Calculated properties

monoclinic ZrO2 (P21/c), Cl on O's site next to Si on Zr's site, charge 0, spin 1/2, on the O site with 3 Zr at a mean 2.09 Å, about C1 symmetry, nucleus: Zr with 7 O at 2.05 to 2.31 Å, 3.3 Å from the atom with the most spin by HSE06 (remark: hardly checked against measurements for such a metal; this charge is never the stable one; much of the isotropic part may be the PAW potential's error; the isotropic part is numerically unsure by about 3 MHz; the orbital term is left out, and may be large; the isotropic part lacks core polarization) → a_iso(⁹¹Zr) 8.93 MHz
amorphous indium-gallium oxide (1:5 In:Ga), O atom (neighbours Ga at 1.92 Å (which has 5 O), Ga at 1.94 Å (5 O), In at 2.11 Å (5 O), Ga at 2.18 Å (5 O); 2.43 Å from the defect) at an O vacancy holding two H (charge 0; as two H on metals; the missing O was bonded to 1 In and 2 Ga; nearest metals Ga at 2.0 Å, In at 2.0 Å, Ga at 2.4 Å, Ga at 3.0 Å and Ga at 3.2 Å) by HSE06 on r2SCAN geometries (remark: such values missed their lab check; a learned potential made the glass) → NQCC C_Q for ¹⁷O -2.34 MHz, quadrupolar asymmetry 0.89
4H-silicon carbide (P6₃mc), vacancy–Ge complex (V_C–Ge_Si), hk configuration, Si(h) and C(k) sites, total magnetic moment 0 μ_B for q = +2 and 1 μ_B for q = +1 by r²SCAN (remark: such barriers missed their lab check, and real ones can be far lower) → Marcus activation energy for electron capture by the defect in charge state +2 0.39 eV, E_b,p (classical, CC diagram, q = +1 before capture) 0.21 eV, hole capture barrier from Marcus theory (initial charge state +1) 0.22 eV
cubic zinc sulfide, substitutional P impurity at the S site, charge -1, atom: Zn with 1 P at 2.26 Å and 3 S at 2.37 to 2.38 Å, 2.3 Å from the defect by r2SCAN ΔSCF (remark: such values missed their lab check, which had only other elements) → Zn 2p core-level shift relative to the perfect crystal -0.90 eV, initial-state term of ΔE_B(Zn 2p) (defective minus perfect crystal) -0.73 eV, final-state term of the Zn 2p CLS (referenced to the defect-free bulk) -0.17 eV
amorphous indium-gallium oxide (1:1 In:Ga), O atom (bonded to 2 In and 1 Ga; 3.47 Å from the defect) at interstitial H (charge +1; as a hydroxyl; nearest metals In at 2.5 Å, Ga at 2.5 Å, Ga at 2.7 Å, Ga at 3.1 Å and Ga at 3.1 Å) by r²SCAN (remark: such values missed their lab check; a learned potential made the glass; includes a lasting rearrangement of the glass) → NQCC C_Q for ¹⁷O 4.92 MHz, quadrupolar asymmetry 0.48
CH₃CH₂OH* → CH₃CH₂O* + H* on Mo(110) precovered with 4.5 N(CH₃)₂/nm², supercell area of 1.12 nm² by RPBE//rev-vdW-DF2 (remark: the layer rearranges into a higher form than its reference, and a lower one may exist; any barrier to entering the layer is left out) → energy of the activated complex relative to the reactant in the gas phase 1.17 eV
amorphous oxide with a metal composition of In:Ga:Zn = 1:3:6, O atom (bonded to 1 In and 3 Zn; 3.65 Å from the defect) at an O vacancy with one H 2.3 Å away (charge -1; as H on metal; the missing O was bonded to 1 Ga and 3 Zn; the metals nearest to the vacant site are Ga at 1.5 Å, Zn at 1.7 Å, Zn at 1.7 Å, Zn at 2.6 Å and In at 3.4 Å) by LAK on r2SCAN geometries (remark: such values missed their lab check; a learned potential made the glass; metals trap two of the electrons, and in HSE06 such forms are almost never as stable as charge +1) → NQCC C_Q for ¹⁷O -2.21 MHz
wurtzite-phase ZnO(0001) layer between two tungsten (110) contacts held at the same potential, 8 cation planes thick, bcc W strained to fit the film, single domain, planes counted from the interface that the polarization points away from by r2SCAN+rVV10 (remark: not checked against measurements; an interface reacted) → PDOS of cation plane 7 at the Fermi level 0.012 per eV per cation, PDOS of cation plane 8 at the Fermi level 0.071 per eV per cation
otherwise clean Si(001)-2×1, strained by +1.5% in its plane, reaction SiH2* → SiH* + H* (decomposition of an adsorbed fragment; the group's H moves to a surface Si atom that is two bonds from its site) bridging the two atoms of one dimer (Si and Si), 2.44 nm² cell by HSE06-D3(BJ)//r2SCAN+rVV10 (remark: r2SCAN+rVV10 missed its lab check on barriers; the path was followed in a higher electronic state) → forward activation energy 1.22 eV, reverse barrier height E_b,rev 1.09 eV
an α-In2Se3-type monolayer of Al2S2Se (S-Al-Se-Al-S from the bottom), in a form with sixfold metals and the middle anion centred (AbCaB), on the polar form's lattice by PBEsol (remark: not checked against measurements) → E − E_polar -48.52 meV per 5-atom cell
tetragonal strontium titanate (I4/mcm), F–Al complex (F_O–Al_Ti), charge 0, on the O site with 2 Ti at 1.96 Å and 4 Sr at 2.76 Å by r²SCAN (remark: such values missed their lab check, which had only other elements) → initial-state Sr 3d core-level binding energy shift relative to the pristine crystal, averaged over 2 atoms at 3.0 Å from the defect center (lower value of 2 inequivalent site types at that distance) 0.01 eV, strontium 3d initial-state chemical shift in binding energy, referenced to the perfect lattice and averaged over the 2 atoms in the higher-valued of 2 distinct sets lying 3.0 Å from the centre of the defect 0.07 eV, Ti 2p binding energy shift relative to defect-free bulk in the initial-state approximation (single atom 3.2 Å from the defect centre) -0.20 eV
unsupported (101̄0) slab of corundum-type α-Ga₂O₃ (space group R3̄c) containing 3 cation layers, orientation given in the axes of a 5.0 × 5.0 × 13.4 Å cell, both faces clean by one-shot HSE06 on r2SCAN+rVV10 orbitals and geometries (remark: not checked against measurements; the film left that phase as it relaxed, and what it became depends on the search; the k-mesh can miss a band edge) → higher of the two faces' vacuum levels minus the valence band edge energy 8.80 eV, IE (lower-E_vac face) 8.14 eV, electron affinity (EA) at the higher-vacuum-level face 5.11 eV, electron affinity (EA) on the lower-vacuum-level side 4.44 eV, calculated energy gap (counting any surface states) 3.69 eV
lone Bi ad-atom on Re(0001) by r2SCAN+rVV10 (remark: this method missed its lab check on metal adatoms) → E_ads (vs. isolated atom, negative = bound) -3.855 eV
hafnon (hafnium silicate), substitutional Ti impurity at the Hf site, charge -2, spin 1, about Cs symmetry, nucleus: O with 1 Si at 1.59 Å, 1 Hf at 2.00 Å and 1 Ti at 2.71 Å, 2.71 Å from the atom with the most spin by PBEsol on HSE06 geometries → isotropic ¹⁷O hyperfine constant A_iso -17.4 MHz, ¹⁷O anisotropic hfi parameter (A∥ − a)/2 -1.23 MHz, C_Q(¹⁷O) -3.26 MHz, atomic spin population (Voronoi partitioning) 0.030 electrons
zinc-blende gallium arsenide (F4̄3m), vacancy–Se complex (V_As–Se_As), net spin moment: 1 μB for charge -1, 0 μB for charge -2, metastable defect configuration for charge -1 by HISS (remark: one charge is never the lowest (negative U); the same atoms are lower as another defect; it has rearranged away from the named sites; such values missed their lab check) → reorganisation energy λ for q = -1, starting at the q = -2 equilibrium geometry 0.15 eV, HR factor, q = -1, starting at the q = -2 geometry 8.8, effective phonon energy ħΩ in charge state -1, along the -1/-2 configuration coordinate 17 meV, reorganisation energy λ for q = -2, starting at the q = -1 equilibrium geometry 0.27 eV, HR factor, q = -2, starting at the q = -1 geometry 12, effective phonon energy ħΩ in charge state -2, along the -1/-2 configuration coordinate 22 meV
uncovered (111) face of iridium, surface Ir atom (bonded to 9 Ir, and to C of the adsorbate; 0.1 Å above the adsorbate-free surface's top heavy atom; one of 3 alike) beside intact adsorbed HfCp(NMe2)3, adsorbed at a surface density of 0.98 × 10¹⁴ per cm² by PBEsol ΔSCF on r2SCAN+rVV10 geometries (remark: its lab check passed, but had no case like this; partly dissociated, with a bond stretched by over 18%) → Ir 4f7/2 core-level binding energy (CLBE, Fermi-level reference, aligned to one measured peak) 60.49 eV, Ir 4f7/2 chemical shift referenced to the substrate's own Ir 4f7/2 line -0.32 eV
fourth intermediate in the aqueous cleavage of the Si-N bond of Si(NH2)2(OH)-N(SiH3)2 (a cluster model of silicon nitride) by HF with HCl, 3 further explicit waters, etchant at 1 mol/L, its parts already together, associative path; at this point: adduct by ωB97M-V/SMD//B3LYP-D4 → Si–N(leaving group) Wiberg bond index 0.61, central Si atomic charge (IAO) 1.78 e, partial charge on the leaving nitrogen from intrinsic atomic orbital analysis -1.32 e, Wiberg bond order of the new Si–F bond 0.45
wurtzite aluminum nitride (P6₃mc), Be–Be complex (Be_Al–Be_Al), Cs geometry, charge q = -1 by PBEsol at r2SCAN's lattice → mean Be–N distance over 3 neighbors of the defect Be with the shorter nearest-N distance 1.724 Å, average Be–N bond length (3 bonds) for the defect Be atom farther from its nearest N 1.783 Å
gas-phase ligand exchange NiCp(NO) + AlCl3 → NiCl(NO) + AlCpCl2 by ωB97X-D3(BJ) (remark: spin-contaminated) → new Ni–Cl bond length in the first product 2.07 Å, Mayer bond index for the Ni-Cl bond formed in the first product 1.08, Hirshfeld charge of Ni in the first product 0.26 e
elementary step HCOOH* → COOH* + H* on the Ru(101̄5) surface precovered by 2.4 Me-amd nm⁻², 1.69 nm² cell, Me-amd: N,N'-dimethylacetamidinate by optB88-vdW//rev-vdW-DF2 (remark: the same calculation in rev-vdW-DF2 missed its lab check on clean surfaces' barriers; no saddle, as the path falls straight to the products) → peak energy of the proposed reaction pathway with respect to the adsorbed reactant 0.15 eV, proposed-path peak energy vs. separately adsorbed products 1.11 eV
CH₃C(CH₂)₂NH₂* dissociation to CH₃C(CH)(CH₂)NH₂* + H* at the (111) surface of platinum by harmonic transition-state theory on r2SCAN+rVV10//rev-vdW-DF2 (remark: the same calculation in rev-vdW-DF2 missed its lab check on barriers) → lg(k_fwd/s⁻¹) at 200 °C 1.0, lg(k_fwd/s⁻¹) at 300 °C 3.1, lg(k_fwd/s⁻¹) at 400 °C 4.6, log10(k_rev/s⁻¹) at 300 °C, per site at unit coverages 6.8
nickel monosilicide (Pnma), random substitution of nickel by silver, 12% of Ni sites, equivalent to 6.2 per 100 total lattice sites by PBEsol → root-mean-square displacement of atoms from their ideal lattice positions 0.11 Å, largest principal lattice strain in any cell vs. the perfect crystal at the same volume (±2 points) 1.5 %
first transition state for Si-N bond cleavage in the silicon nitride cluster model SiF₃-N(SiH₃)₂ by H₃PO₄ in water, 4 further explicit waters, etchant at 1 mol/L, associative path; at this point: Si-O forms by B3LYP-D4/C-PCM → Si–N distance to the leaving group 1.687 Å, modulus of the imaginary frequency ω_i 82 1/cm, forming Si–O bond distance 2.434 Å, attack angle relative to the bond to the leaving group 82 deg
cubic scandium oxide (Ia3̄), H–Al complex (Hᵢ–Al_Sc), charge +1, on the Sc site with 6 O at 2.12 Å, atom: O with 1 H at 0.99 Å, 1 Al at 2.06 Å, 3 Sc at 2.24 to 2.39 Å and 1 O at 2.60 Å, 1.0 Å from the defect by PBEsol ΔSCF on r2SCAN geometries (remark: such values missed their lab check) → O 1s core-level shift relative to the perfect crystal 2.23 eV
the aqueous cleavage of the Ge-O bond of Ge(OH)3-OGe(OH)3 (a cluster model of GeO2) by HF2⁻, 2 further explicit waters, etchant at 1 mol/L, associative path by r2SCAN-D4/SMD//B3LYP-D4 (remark: this method missed its lab check; the change with temperature is unreliable) → log10 k (Eyring, per bond, k in s⁻¹, 80 °C, 1 M etchant) 11.1
ordered Hf₀.₅Zr₀.₅O₂ (Pc), substitutional Ag impurity at the Hf site, polar orthorhombic phase, Hf and Zr in alternate (001) planes, charge -2, spin 1/2, about C1 symmetry, nucleus: O with 2 Zr at 2.11 to 2.29 Å and 2 Hf at 2.15 to 2.24 Å, 4.5 Å from the atom with the most spin by r2SCAN on HSE06 geometries (remark: in a test radical the isotropic part was over 25% off the all-electron value) → isotropic ¹⁷O hyperfine constant A_iso -4.83 MHz, ¹⁷O anisotropic hfi parameter (A∥ − a)/2 -2.31 MHz
polar orthorhombic (Pca21) HfO2 with Al on 3.12% of the cation sites and P on 3.12% of the cation sites, stress-free, one quasi-random Hf30AlPO64 cell by LDA (remark: not checked against measurements; a more distorted form of the stress-free polar phase is lower) → calculated energy gap (counting any defect levels) 4.13 eV
cubic indium arsenide (F4̄3m), substitutional Nb impurity at the In site, net charge +1, 1 unpaired e⁻, 1E20 defects/cc, free-carrier scattering omitted by HSE06 (partly with r2SCAN force constants) + T-matrix and Boltzmann transport (remark: the same calculation in r2SCAN missed its lab check on dopants that give free carriers; the defect's scattering is probably a little low; leaves out scattering by the defect's spin or reorientation; from a small supercell, whose images affect the defect strongly) → lattice thermal conductivity (T = 300 K, boundary mean free path Λ_b = 20 nm) 2.84 W/m-K, lattice thermal conductivity (T = 300 K, boundary mean free path Λ_b = 100 nm) 5.76 W/m-K, lattice thermal conductivity (T = 300 K, boundary mean free path Λ_b = 1000 nm) 10.9 W/m-K
gaseous SiFI, name: fluoroiodosilylene by binary-encounter-Bethe (BEB) theory on G0W0 levels//ωB97X-D3(BJ) (remark: not checked against measurements) → total electron-impact ionization cross section at 70 eV 9.62 Å², total electron-impact ionization cross section at 100 eV 9.02 Å², total electron-impact ionization cross section at 200 eV 6.86 Å², total electron-impact ionization cross section at 500 eV 3.92 Å², total electron-impact ionization cross section at 1000 eV 2.36 Å²
two-layer ZrSSe on SnSe₂ heterostructure in the AbC AcB stacking, with Se-Zr-S sequence from the bottom in the top layer, stacking notation starts at the bottom, capitals mark anions, common in-plane lattice imposed on the layers by rev-vdW-DF2 (remark: not checked against measurements; sensitive to the choice of valence shells) → vertical distance between the nearest atomic planes of adjacent layers 3.091 Å
bare NiAl (110) substrate, C atom (bonded to H, 2 C and Mg; one of 5 alike) of adsorbed MgCp2 (with a ligand detached from its metal), adsorbed at a surface density of 1.08 × 10¹⁴ per cm² by r2SCAN on r2SCAN+rVV10 geometries (remark: partly dissociated, with a bond stretched by over 18%) → Bader charge on C in the ground state -0.28 e, Bader atomic charge q(C) in the core-hole final state, hole charge counted -1.32 e, number of electrons gained by the adsorbate on core-hole formation from Bader analysis, which overestimates the charge transfer 0.50, range of initial-state C 1s core-level shifts among like atoms (max − min) 0.12 eV
Re_2 on clean Ge(100)-p(2×2) with buckled dimers, putative global minimum, including any reaction with the surface by HSE06+D3(BJ)//r2SCAN+rVV10 (remark: the same calculation in r2SCAN+rVV10 missed its lab check; an atom lies within the surface; the lowest form lies wholly beneath the top layer; it reacts with the surface, and a lower structure may well be missing) → average adatom–adatom binding energy per atom of the cluster, isolated-adatom reference (positive = attractive) 0.01 eV, mean adsorption energy per atom relative to free atoms (positive = exothermic) 5.73 eV